We ran DFT (r2SCAN) on TaMoAuAl₅ (space group Pmm2) (+0.5% biaxial strain in the (100) plane) and found that its volume is 15.6 Å3/atom.

When TiNb₂TaC₄ (space group P2/m) is calculated with DFT (r2SCAN), the average Nb-site bond length (6 nearest neighbors) is 2.236 Å.

We ran DFT (r2SCAN) on MnAl₂Ge (space group Cmcm) (+3% biaxial strain in the (010) plane) and found that its computed energy gap is 0.00 eV.

When Ga₄Al₄N₅As₃ (space group P3m1) is calculated with PET-OMat-S (machine-learned potential), the formation energy per atom is -0.47 eV/atom.

We ran DFT (r2SCAN) on NiPd₂CuSn₄ (space group C2/m) (-1.2% uniaxial strain along [001]) and found that its a is 12.74 Å, its b lattice parameter is 4.053 Å, its length of lattice vector c is 6.951 Å, its crystal density is 8.907 g/cm³, its average distance from each atom to its closest neighbor is 2.608 Å and its minimum distance from Pd to its nearest neighbors is 2.628 Å.

When MoCo₅Pt₆ (space group Immm) is calculated with SevenNet-l3i5 (machine-learned potential) (remark: without LO-TO splitting), the maximum zone-center phonon frequency (no LO-TO splitting) is 247 cm-1.

Measurements on unstrained LaAlO3 (perovskite, R-3c) find a band gap of 5.6 eV. When cubic LaAlO3 (space group Pm-3m) (+2% biaxial strain in the (001) plane, other dimensions held) is calculated with DFT-PBEsol, the computed Eg^dir is 3.380 eV.

We ran rev-vdW-DF2 on NbWPt₂Te₈ (space group Pmm2) and found that its formation energy per atom is -0.15 eV/atom.

We ran DFT (r2SCAN) on Ti₂InSi (space group P4/mmm) (on the lattice of Ti2InGa) and found that its bulk elastic modulus is 102 GPa.

We ran rSCAN on FeIr3 (space group Pm-3m) (remark: not the ground state; doubtful) and found that its density of states N(E) averaged over approximately EF ± 0.2 eV is 1.105 states/eV per atom and its ⟨vF⟩ is 5.242 10⁵ m/s.

When CeAu₂Ga₂ (space group I4/mmm) is calculated with hybrid DFT (HSE06) (remark: doubtful: it includes the strain energy of another functional's geometry), the formation energy per atom is -0.82 eV/atom.

When VFeCoGa (space group F-43m) (-1.6% uniaxial strain along [001]) is calculated with DFT (r2SCAN) (remark: doubtful), the volume is 11.6 Å3/atom.

We ran WC on an isolated sheet of ordered SnS₀.₅Se₀.₅ (+2.25% biaxial strain in its plane) and found that its electron affinity (EA) is 3.52 eV.

When MoCo₃Si₅ (space group P3m1) is calculated with r2SCAN+rVV10, the density of states N(E) averaged over approximately EF ± 0.2 eV is 0.212 states/eV per atom.

When ordered NbMo₀.₅W₀.₅O₅ (space group P-4m2) is calculated with DFT-PBEsol, the computed energy gap is 0.00 eV.

When Ba₂RuFeO₆ (space group P4/mmm) (P4/mmm order with 33% unlike pairs) is calculated with DFT (r2SCAN), the crystal density is 6.790 g/cm³ and the average distance from each atom to its closest neighbor is 2.140 Å.

We ran EV93 on K₂BaMnV₂O₈ (space group P-3m1) (-1% biaxial strain in the (11-20) plane) and found that its net magnetic moment μ is 0.36 μB per atom.

When C₂₀H₁₆Br₄FeS₈Se₈ (space group P-1) (+1% uniaxial strain along [010]) is calculated with HSE06+D3(BJ), the computed energy gap is 0.00 eV.

As measured, Sb2S3 (Pnma) has a band gap of 1.62 eV. When Sb2S3 (space group P21/m) is calculated with hybrid DFT (HSE06), the computed energy gap is 1.62 eV.

We ran DFT-PBEsol on Cd₃Y₄Fe₂ (space group P2/m) (spins alternating (010) planes) and found that its net magnetic moment μ is 0.00 μB per atom.

When CeAu₂Si₂ (space group I4/mmm) is calculated with r2SCAN+SOC, the net magnetic moment μ is 0.18 μB per atom.

When C₁₆H₄F₆P₂Te₂ (space group P-1) is calculated with rVV10, the modulus of rigidity (Hill average) is 6.36 GPa, the aggregate Young's modulus Y (VRH) is 16.61 GPa and the Poisson's ratio (Hill) is 0.306.

When Cs₂Cd₂PBi (space group P4mm) is calculated with PET-OMAD-S (machine-learned potential), the bulk elastic modulus is 19 GPa.

When Ba₄MgIn₃ (space group R-3m) is calculated with hybrid DFT (HSE06), the volume is 39.5 Å3/atom.